Computed values

Compound	System	Theory	Remark	Reactive adsorption energy relative to the gas-phase molecule (negative = exothermic) [eV]
SiH<sub>2</sub>I<sub>2</sub> on the bare iridium (111) surface	coverage 0.98 per nm², reacted: split into SiH (on Ir), H (on Ir) and 2 × I (on Ir), 1 Si-H and 2 I-Si bonds opened	vdW-DF2	the same calculation in r2SCAN+rVV10 missed its lab check; other products may be lower	-2.99